{"formula": "Sr3MoO6", "sg": "C2/m, no. 12", "case": "at 5 GPa", "xc": "mBEEF", "onset of strong absorption (10 per μm) [eV]": 3.361, "reflectance at 589 nm [%]": 15.36, "refractive index at 589 nm": 2.289, "extinction coefficient at 589 nm": 0.000, "refractive index at 193 nm": 1.806, "extinction coefficient at 193 nm": 0.054}
{"formula": "Cs2AgSbF6", "sg": "Fm-3m", "case": "on the lattice of Cs2KSbF6", "xc": "DFT (r2SCAN)", "onset of strong absorption (10 per μm) [eV]": 3.294, "reflectance at 589 nm [%]": 8.138, "refractive index at 589 nm": 1.798, "extinction coefficient at 589 nm": 0.000, "refractive index at 193 nm": 1.617, "extinction coefficient at 193 nm": 0.199}
{"formula": "chalcopyrite AgAlSe2", "sg": "I-42d, no. 122", "case": "-1% uniaxial strain along [001]", "experiment": "unstrained AgAlSe2 (chalcopyrite, I-42d): refractive index 2.47", "xc": "hybrid DFT (HSE06)", "onset of strong absorption (10 per μm) [eV]": 3.867, "reflectance at 589 nm [%]": 18.44, "refractive index at 589 nm": 2.505, "extinction coefficient at 589 nm": 0.000, "refractive index at 193 nm": 2.398, "extinction coefficient at 193 nm": 1.628}
{"formula": "HfSn2PtS8", "sg": "P3m1", "case": "+3.6% biaxial strain in the (0001) plane", "xc": "r2SCAN+rVV10", "onset of strong absorption (10 per μm) [eV]": 1.912, "reflectance at 589 nm [%]": 33.71, "refractive index at 589 nm": 3.543, "extinction coefficient at 589 nm": 0.861, "refractive index at 193 nm": 2.224, "extinction coefficient at 193 nm": 1.758}
{"formula": "chalcopyrite CuAlS2", "sg": "I-42d", "case": "+2% biaxial strain in the (110) plane, other dimensions held", "experiment": "unstrained CuAlS2 (chalcopyrite, I-42d): refractive index 2.4", "xc": "DFT-PBEsol", "onset of strong absorption (10 per μm) [eV]": 2.828, "reflectance at 589 nm [%]": 24.93, "refractive index at 589 nm": 2.990, "extinction coefficient at 589 nm": 0.116, "refractive index at 193 nm": 2.902, "extinction coefficient at 193 nm": 2.009}
{"formula": "Sr2Ca2Bi2Se", "sg": "I4/mmm, no. 139", "case": "at 2 GPa", "xc": "ωB97X", "onset of strong absorption (10 per μm) [eV]": 4.801, "reflectance at 589 nm [%]": 17.15, "refractive index at 589 nm": 2.414, "extinction coefficient at 589 nm": 0.000, "refractive index at 193 nm": 2.810, "extinction coefficient at 193 nm": 1.861}
{"formula": "Al2SSe2", "sg": "I4_1md, no. 109", "case": "at 2 GPa", "xc": "MN12-SX", "onset of strong absorption (10 per μm) [eV]": 4.947, "reflectance at 589 nm [%]": 14.91, "refractive index at 589 nm": 2.258, "extinction coefficient at 589 nm": 0.000, "refractive index at 193 nm": 3.017, "extinction coefficient at 193 nm": 1.755}
{"formula": "Sb2S3", "sg": "R-3c", "case": "at 1 GPa", "experiment": "Sb2S3 (Pnma) at ambient pressure: refractive index 3.308 (at 1550 nm, crystalline state, ellipsometry)", "xc": "HSEsol", "onset of strong absorption (10 per μm) [eV]": 2.277, "reflectance at 589 nm [%]": 36.94, "refractive index at 589 nm": 4.097, "extinction coefficient at 589 nm": 0.102, "refractive index at 193 nm": 1.283, "extinction coefficient at 193 nm": 2.447}
{"formula": "alpha-TeO2", "sg": "P4_12_12, no. 92", "experiment": "refractive index 2.26 (at 633 nm)", "xc": "SCAN", "onset of strong absorption (10 per μm) [eV]": 3.755, "reflectance at 589 nm [%]": 16.79, "refractive index at 589 nm": 2.389, "extinction coefficient at 589 nm": 0.000, "refractive index at 193 nm": 1.897, "extinction coefficient at 193 nm": 1.398}
{"formula": "CdO", "sg": "P63mc", "experiment": "CdO (phase not stated): refractive index 2.49 (298 K, lithium line)", "xc": "CAM-B3LYP", "onset of strong absorption (10 per μm) [eV]": 3.999, "reflectance at 589 nm [%]": 10.37, "refractive index at 589 nm": 1.950, "extinction coefficient at 589 nm": 0.000, "refractive index at 193 nm": 1.726, "extinction coefficient at 193 nm": 0.569}
{"formula": "MgCdZnSe3", "sg": "P63mc", "case": "at 6 GPa", "xc": "TASK", "onset of strong absorption (10 per μm) [eV]": 4.221, "reflectance at 589 nm [%]": 14.61, "refractive index at 589 nm": 2.237, "extinction coefficient at 589 nm": 0.000, "refractive index at 193 nm": 2.604, "extinction coefficient at 193 nm": 1.198}
{"formula": "BaHfSe3", "sg": "Amm2, no. 38", "xc": "SCAN0", "onset of strong absorption (10 per μm) [eV]": 2.568, "reflectance at 589 nm [%]": 26.59, "refractive index at 589 nm": 3.130, "extinction coefficient at 589 nm": 0.000, "refractive index at 193 nm": 1.924, "extinction coefficient at 193 nm": 1.657}